[HSE06] PbSc2Sb in No. 166: elastic Debye temperature = 216.6 K
[HSE06] AgIrCaBaN in No. 74: volume = 22.6 Å³ per atom
[r2SCAN+D3(BJ)] AuPd2Zr in No. 69: density of states within about 0.4 eV of the Fermi level = 0.313 states/eV per atom
[PET-OMat-S (machine-learned potential)] RuW2Ti2 in No. 139: bulk modulus = 212 GPa
[PBEsol] TiCa6O8 in No. 225: volume = 13.7 Å³ per atom
[r2SCAN] ZrSc2N3 in No. 71, -0.5% [010] uniaxial strain: density of states within about 0.2 eV of the Fermi level = 0.186 states/eV per atom, energy relative to the unstrained cell = 0.388 meV/atom, uniaxial stress, positive in tension = -2.224 GPa
[EAM (force field)] Ni5Ag2 in No. 139: elastic constant C44 = 66.28 GPa, Poisson's ratio (Hill average) = 0.343, longitudinal speed of sound in a polycrystal = 4.214 km/s, transverse speed of sound in a polycrystal = 2.061 km/s, elastic Debye temperature = 293.8 K
[LDA] Mn5SSe3Te in R3m (remark: not the ground state): magnetic moment = 2.48 μB per atom
[PBEsol] YGaN2 in P2/m: volume = 12.0 Å³ per atom
[WC] ZrIn6 in Fm-3m: formation energy = -0.13 eV per atom
[PBEsol] BaLi4As2 in No. 166: electron effective mass = 0.39 electron masses
[rVV10] AlAsSiSe in P3m1, +2% uniaxial strain along [11-20]: theoretical smallest direct gap = 0.684 eV